Formula & Symmetry & Case & Method & Remark & out-of-plane strain normal to (0001) [%] \\
\hline
Ti2Mo2SeTe7 & P3m1 & ε_biax = -0.8% in the (0001) plane & rev-vdW-DF2 & - & 0.850 \\
alpha-NaS & - & ε_biax = +2.4% in the (0001) plane & GGA-PBE & - & -0.702 \\
titanium platinum selenide TiPtSe4 & P-3m1 & ε_biax = -2% in the (0001) plane & rev-vdW-DF2 & - & 2.523 \\
Ge2Si & P3m1 & ε_biax = +4.5% in the (0001) plane & GGA-PBEsol & - & -1.749 \\
indium gallium aluminum selenide InGa2AlSe6 & R3 & ε_biax = +1.6% in the (0001) plane & GGA-PBEsol & - & -1.184 \\
scandium indium gallium oxide ScInGa2O6 & P-3m1 & ε_biax = +1% in the (0001) plane & GGA-PBEsol & - & -0.988 \\
europium tin nitride EuSnN2 & P3m1 & ε_biax = -0.8% in the (0001) plane & GGA-PBE & - & 1.011 \\
gadolinium silver sulfide GdAgS2 & R3m & ε_biax = -2.4% in the (0001) plane & GGA-PBE & - & 3.496 \\
Zn2SnGeO6 & R3 & ε_biax = +2% in the (0001) plane & GGA-PBE & - & -1.609 \\
iron vanadium oxide FeVO3 & R3c & ε_biax = +3% in the (0001) plane & r²SCAN & - & -3.034 \\
Hf-V compound Hf2V & P-3m1 & ε_biax = -1% in the (0001) plane & GGA-PBE & - & 0.864 \\
YAl3Ga2N6 & P3m1 & -3.6% biaxial strain in the (0001) plane & GGA-PBEsol & - & 1.209 \\
Al2O3 & R-3 & -4.5% biaxial strain in the (0001) plane & GGA-PBE & - & 1.977 \\
tin carbide SnC & P6_3mc & ε_biax = +3% in the (0001) plane & r²SCAN & - & -0.968 \\
AlBN2 & P3m1 & ε_biax = -4.5% in the (0001) plane & GGA-PBE & - & 1.266 \\
GaAlBAs3 & P3m1 & ε_biax = +1.6% in the (0001) plane & GGA-PBE & - & -0.627 \\
Hf2Zr3S7Se3 & P3m1 & +3% biaxial strain in the (0001) plane & rev-vdW-DF2 & - & -1.434 \\
InSbSe3 & R3m & ε_biax = -1.5% in the (0001) plane & r2SCAN+D3(BJ) & - & 1.451 \\
tantalum molybdenum sulfide TaMoS4 & P-6m2 & ε_biax = -1.5% in the (0001) plane & PBE+D3(BJ) & - & 0.388 \\
HfZrSe4 & R-3m & +3% biaxial strain in the (0001) plane & GGA-PBEsol & - & -1.526 \\
In2Ga2Se3Te & P3m1 & ε_biax = -1.6% in the (0001) plane & r2SCAN+D3(BJ) & - & 0.885 \\
SnSSe & P-3m1 & ε_biax = -2.4% in the (0001) plane & PBE+D3(BJ) & - & 2.205 \\
sodium tin arsenide NaSn2As2 & R-3m & ε_biax = -1.5% in the (0001) plane & r²SCAN & - & 0.818 \\
In3GaSe3S & P3m1 & ε_biax = -1.6% in the (0001) plane & PBE+D3(BJ) & - & 1.094 \\
NbSSe & R3m & ε_biax = -1.6% in the (0001) plane & PBE+D3(BJ) & - & 0.389 \\
silver gold iodide Ag3AuI4 & P3m1 & ε_biax = -1% in the (0001) plane & PBE+D3(BJ) & - & 0.697 \\
LiAlPI & P6_3mc & ε_biax = +1% in the (0001) plane & GGA-PBEsol & - & -0.374 \\
tungsten molybdenum sulfide WMo3S8 & P-6m2 & ε_biax = -1% in the (0001) plane & PBE+D3(BJ) & - & 0.344 \\
magnesium zinc cadmium oxide MgZn4CdO6 & P3m1 & ε_biax = +0.8% in the (0001) plane & GGA-PBE & - & -0.744 \\
Ga2BAs3 & P3m1 & ε_biax = +2% in the (0001) plane & GGA-PBE & - & -0.796 \\
barium strontium tantalum oxide Ba3SrTa2O9 & P-3m1 & ε_biax = -4.5% in the (0001) plane & LDA & - & 6.076 \\
3R-GaSe & - & ε_biax = +2.4% in the (0001) plane & r2SCAN+D3(BJ) & doubtful & -1.762 \\